At the rev-vdW-DF2//r2SCAN+rVV10 level, the etch step (*O)3SiF + HF(g) → (*O)2SiF2 + *OH (HF breaking the Si-O back bond) on a-SiO$_2$ with F at an areal density of 4.1 × 10¹⁴ cm⁻² (attack on the 1.64 Å bond of the Si with pre-reaction bonds to F (1.56 Å) and O (1.61, 1.62, 1.64 Å), in a cell of 1.45 nm²) (remark: r2SCAN+rVV10 missed its lab check on barriers; one patch of a glass that a learned potential made; one site of one small amorphous model; the surface is metastable, as it has a lower form) shows an E(TS) − E(adsorbed reactants) of 1.16 eV, a ΔE‡ measured from the separated reactants of 0.89 eV, an energy barrier for the reverse reaction of 2.06 eV and an overall activation barrier ΔE‡ (largest uphill difference between any state and a subsequent one) of 1.16 eV.